Computed values

Q: What does r2SCAN+SOC give for tin substituting for bismuth (SnBi) in tetragonal Bi1 In1 Mg2 (P4/mmm, no. 123) (1-in-8 replacement) (remark: doubtful: it includes the strain energy of another functional's geometry)?
A: The substitution energy E$_{sub}$ is -0.1 eV.